GGA-PBEsol run on Cu-Ni-Al compound CuNiAl in P3m1 finished: B0 = 145 GPa
SevenNet-0 (machine-learned potential) run on MgVO3 (magnesium vanadium oxide) in Cmcm finished: B0 = 100 GPa
PET-OMat-S (machine-learned potential) run on Fe-Ni compound Fe3Ni5 in R-3m finished: B0 = 166 GPa
LDA run on PbGe3 (lead germanide) in P-4m2 finished: B0 = 55 GPa
PET-OMat-S (machine-learned potential) run on Hf2WCo3AlGe2 in Pm finished: B0 = 174 GPa
MACE-MPA-0 (machine-learned potential) run on PbMg2O3 (lead magnesium oxide) in Immm finished: B0 = 113 GPa
GGA-PBEsol run on NpCl3 (neptunium chloride) in P6_3/m finished: B0 = 39 GPa
PET-OMat-S (machine-learned potential) run on Pd6Si in P4/mmm finished: B0 = 156 GPa
r²SCAN run on Pd3Zn8 in C2/m finished: B0 = 132 GPa
r²SCAN run on TiTaRh5Pt in Pmm2 finished: B0 = 271 GPa
r²SCAN run on Mg3NiO4 (magnesium nickel oxide) in Cmmm finished: B0 = 178 GPa
PET-OMat-S+D3(BJ) (machine-learned potential) run on LiCd2GaSe3S in P1 finished: B0 = 44 GPa
r²SCAN run on Zr-Ru-Pd compound Zr8Ru3Pd in P4/mmm, constrained to the Ti8Ru3Pd lattice finished: B0 = 304 GPa
GGA-PBEsol run on LiBi4Ta3O14 (lithium bismuth tantalum oxide) in C2/c finished: B0 = 126 GPa
r2SCAN+D3(BJ) run on ZrPt2Se3Te3 in P3m1 finished: B0 = 43 GPa
GGA-PBEsol run on K2LiP (potassium lithium phosphide) in Cmcm finished: B0 = 19 GPa
r²SCAN run on GaAlBSb3 in Cm finished: B0 = 65 GPa
HSE06 run on Sc2FeAlC (scandium iron aluminum carbide) in P4/mmm finished: B0 = 139 GPa
PET-OMat-S (machine-learned potential) run on Cu-Co-Pt-Pd compound CuCoPtPd in Pmmm finished: B0 = 161 GPa
MACE-MPA-0 (machine-learned potential) run on V-Pt-Al compound VPt2Al4 in R-3m (remark: not the ground state) finished: B0 = 156 GPa
PET-OMat-S (machine-learned potential) run on Gd3Fe5O12 (gadolinium iron oxide) in Ia-3d finished: B0 = 144 GPa
SevenNet-0 (machine-learned potential) run on CaLaFe4Si4 (calcium lanthanum iron silicide) in P4/mmm, constrained to the CaLaFe4Ge4 lattice finished: B0 = 44 GPa
GGA-PBEsol run on Cr2Cu5Ni in I4/mmm finished: B0 = 159 GPa
r²SCAN run on Mg2NbN3 (magnesium niobium nitride) in C2/c, constrained to the Mg2SbN3 lattice finished: B0 = 135 GPa